La4AlIn3Se8 (Cm); DFT-r2SCAN; directionally averaged hole effective mass (harmonic mean) 0.358 m₀; mixing enthalpy with respect to Pmc21 LaInSe2 and Pmc21 LaAlSe2 2.296 meV atom⁻¹
BiSF (#62), sheet, 3-layer; rVV10 (remark: doubtful); directionally averaged hole effective mass (harmonic mean) 1.850 m₀
Hf2SnGeO8 (#119); rSCAN; directionally averaged hole effective mass (harmonic mean) 1.570 m₀
ordered ReS1.5Se0.5 (#2); TASK; directionally averaged hole effective mass (harmonic mean) 1.292 m₀
CoPTe (#61); DFT-r2SCAN; directionally averaged hole effective mass (harmonic mean) 0.517 m₀; isotropic shear modulus μ (Hill approximation) 99.46 GPa; Young's modulus E in the Hill approximation 234.0 GPa; Voigt-Reuss-Hill Poisson ratio ν_VRH 0.176; v_L (polycrystal) 5.957 km s⁻¹; transverse acoustic velocity v_T in polycrystalline form 3.735 km s⁻¹
MgHgTeSe (#6); WC; directionally averaged hole effective mass (harmonic mean) 0.272 m₀; mixing enthalpy with respect to Pmn21 MgHgTe2 and Pmn21 MgHgSe2 14.58 meV atom⁻¹
BeNaAgSiSe4 (#82); MVS; directionally averaged hole effective mass (harmonic mean) 1.338 m₀
HgZn2SSe2 (#119); DFT (LDA) (remark: doubtful: the gap is so narrow that the bands may be inverted); directionally averaged hole effective mass (harmonic mean) 0.073 m₀
Y2ScH3I6 (Cm); r²SCAN+D3(BJ); directionally averaged hole effective mass (harmonic mean) 1.333 m₀; isotropic shear modulus μ (Hill approximation) 16.03 GPa; Young's modulus E in the Hill approximation 40.05 GPa; mixing enthalpy with respect to R3m ScHI2 and R3m YHI2 7.441 meV atom⁻¹; Voigt-Reuss-Hill Poisson ratio ν_VRH 0.249
Fr2MgSe2 (#72); DFT-r2SCAN; directionally averaged hole effective mass (harmonic mean) 1.399 m₀
Te2Se (P63mc); HISS+SOC (remark: doubtful); directionally averaged hole effective mass (harmonic mean) 0.259 m₀
ScNbPt2Sn2 (#31); DFT-r2SCAN; directionally averaged hole effective mass (harmonic mean) 0.817 m₀; isotropic shear modulus μ (Hill approximation) 66.11 GPa; Young's modulus E in the Hill approximation 171.9 GPa; Voigt-Reuss-Hill Poisson ratio ν_VRH 0.300; v_L (polycrystal) 4.773 km s⁻¹
ZrSe2 (#186), sheet, 2-layer; DFT (LDA); directionally averaged hole effective mass (harmonic mean) 0.171 m₀
BaPbCu4O4 (I-4m2); DFT-r2SCAN (remark: doubtful); directionally averaged hole effective mass (harmonic mean) 2.531 m₀
Zr2PdS6 (#2); DFT-PBEsol; directionally averaged hole effective mass (harmonic mean) 0.664 m₀
Bi4O7 (#2); DFT-PBEsol; directionally averaged hole effective mass (harmonic mean) 1.921 m₀; median optical transition energy 5.198 eV
Ga2Te3Se2 (#12); r²SCAN+D4; directionally averaged hole effective mass (harmonic mean) 0.538 m₀
MgZrSe2 (P63/mmc); DFT-PBEsol; directionally averaged hole effective mass (harmonic mean) 0.348 m₀; isotropic shear modulus μ (Hill approximation) 53.19 GPa; Young's modulus E in the Hill approximation 133.3 GPa; c11 144.2 GPa; c12 48.22 GPa
Lu5SbTeO12 (#1); rev-vdW-DF2; directionally averaged hole effective mass (harmonic mean) 2.404 m₀; mixing enthalpy with respect to R-3 Sb6TeO12 and R-3 Lu6TeO12 15.35 meV atom⁻¹
Ba3SiS2O3 (R3m); r²SCAN+D3(BJ) (remark: doubtful); directionally averaged hole effective mass (harmonic mean) 0.833 m₀
PdPtF8 (#44); DFT-PBEsol (remark: doubtful); directionally averaged hole effective mass (harmonic mean) 3.161 m₀
AuAlGeSe4 (#5); r²SCAN+D3(BJ); directionally averaged hole effective mass (harmonic mean) 1.272 m₀
InSbS3 (#12); r²SCAN+D3(BJ); directionally averaged hole effective mass (harmonic mean) 0.788 m₀
Ag4AlGa3Se8 (#1); DFT (LDA); directionally averaged hole effective mass (harmonic mean) 0.209 m₀
Cs2PbF6 (#164); HISS+SOC (remark: doubtful); directionally averaged hole effective mass (harmonic mean) 4.647 m₀
Mg2CdZnSe4 (#8); DFT-PBEsol; directionally averaged hole effective mass (harmonic mean) 0.407 m₀; isotropic shear modulus μ (Hill approximation) 16.63 GPa; Young's modulus E in the Hill approximation 45.06 GPa; Voigt-Reuss-Hill Poisson ratio ν_VRH 0.355; v_L (polycrystal) 4.103 km s⁻¹
CsRb2LaF6 (#12); vdW-DF3-opt1 (remark: doubtful); directionally averaged hole effective mass (harmonic mean) 3.466 m₀
Y2VAsO8 (#82); DFT-HSE06 (remark: doubtful); directionally averaged hole effective mass (harmonic mean) 2.773 m₀
MgCd4S3TeSe (#6); GLLB-SC; directionally averaged hole effective mass (harmonic mean) 0.416 m₀
ordered Hf0.25Zr0.75O2 (#89); DFT-PBEsol (remark: doubtful); directionally averaged hole effective mass (harmonic mean) 1.612 m₀
γ-Sr2GeSe4; DFT-r2SCAN (remark: doubtful); directionally averaged hole effective mass (harmonic mean) 1.457 m₀
BaMgAsH (P3m1); DFT-PBEsol; directionally averaged hole effective mass (harmonic mean) 0.449 m₀; isotropic shear modulus μ (Hill approximation) 28.57 GPa; Young's modulus E in the Hill approximation 69.34 GPa; c11 104.5 GPa; c12 40.47 GPa